Computed values

- Mg3GaAs in Pm-3m: RPBE volume per atom 26.2 Å^3/atom
- In2GaAs3 in P3m1: GGA-PBEsol volume per atom 26.4 Å^3/atom